Calculated properties

Crystal & Space group & System & Functional & Remark & Result \\
\hline
wurtzite GaN alloyed with In at 4.17% of the cation sites & - & stress-free, one quasi-random Ga46In2N48 cell & r2SCAN+rVV10 & - & density 6.203 g/cm³; effective polar phonon frequency (perpendicular to c) 552 cm-1; effective polar phonon frequency (along c) 529 cm-1 \\
tetragonal (P42/nmc) ZrO2 & - & clamped to the polar phase's (011) plane at 0% biaxial strain, in its own lowest orientation & r2SCAN+rVV10 & - & density 6.032 g/cm³; effective polar phonon frequency 199 cm-1 \\
Hf₀.₅Zr₀.₅O₂:In (Pca2₁, 18.8% cation-site substitution, 4.69% of O sites vacant for charge balance) & - & stress-free, one quasi-random Hf13Zr13In6O61 cell & r2SCAN+rVV10 & the polar phase is strongly distorted; a more distorted form of the stress-free polar phase is lower & density 7.968 g/cm³; effective polar phonon frequency 274 cm-1 \\
wurtzite Al₀.₆₇Sc₀.₃₃N:Zn (18.8% of cation sites) with compensating N vacancies (6.25% of N sites) & - & stress-free, one quasi-random Al23Sc16Zn9N45 cell & r2SCAN+rVV10 & - & density 3.702 g/cm³; effective polar phonon frequency (perpendicular to c) 577 cm-1; effective polar phonon frequency (along c) 427 cm-1 \\
wurtzite GaN alloyed with Gd at 50% of the cation sites & - & stress-free, one quasi-random Ga24Gd24N48 cell & r2SCAN+rVV10 & - & density 7.205 g/cm³; effective polar phonon frequency (perpendicular to c) 395 cm-1; effective polar phonon frequency (along c) 355 cm-1 \\
solid Cu2(C6H10)2(C2O4) (C6H10 has SMILES CCC#CCC, C2O4 has SMILES O=C([O-])C(=O)[O-]) & - & molecular crystal, space group P21/c, 2 formula units per primitive cell & rev-vdW-DF2 & - & density 1.683 g/cm³; lattice constant along the unique axis 5.539 Å; lowest optical phonon wavenumber at Γ 38 cm-1 \\
tetragonal CuAl₂ & #140 & atomic site-swapping disorder, long-range order parameter 0.89, where 1 is ordered and 0 random & DFT-PBEsol & - & density 4.48 g/cm³; volume change from the perfect crystal with as many sites (uncertain by 0.5 points or more) 0.3 % \\
solid Zr(C12H20N)(C7H7) (C12H20N has SMILES CC(C)(C)c1ccc(C(C)(C)C)[n-]1, C7H7 has SMILES C1=CC=C[CH-]C=C1) & - & molecular crystal, space group P21/c, 4 formula units per primitive cell & rev-vdW-DF2 & - & density 1.400 g/cm³; lattice constant along the unique axis 29.826 Å \\
La- and Cl-doped o-ZrO₂ (Pca2₁), La on 3.12% of cation sites and Cl on 1.56% of anion sites & - & stress-free, one quasi-random Zr31LaO63Cl cell & r2SCAN+rVV10 & - & density 6.021 g/cm³; effective polar phonon frequency 297 cm-1 \\
solid Mo(C20H30Si)H2 (C20H30Si has SMILES Cc1c(C)c(C)[c-]([Si](C)(C)[c-]2c(C)c(C)c(C)c2C)c1C) & - & molecular crystal, space group P-1, 4 formula units per primitive cell, hypothetical packing copied from the W analogue & rev-vdW-DF2 & - & density 1.419 g/cm³ \\
hexagonal WC & #187 & random substitution of carbon by oxygen, 2.9 per 100 lattice sites, or 6% of the C sites & DFT-PBEsol & - & density 15.8 g/cm³; volume change from the perfect crystal with as many sites (uncertain by 0.5 points or more) -0.1 % \\
titanium-doped tetragonal-phase Hf₀.₅Zr₀.₅O₂ (P42/nmc), doping level 6.25% of cation sites & - & clamped to the polar phase's (001) plane at +1% biaxial strain, in its own lowest orientation, one quasi-random Hf15Zr15Ti2O64 cell & r2SCAN+rVV10 & the tetragonal cell is distorted, and is tetragonal only on average & density 7.922 g/cm³; effective polar phonon frequency 249 cm-1 \\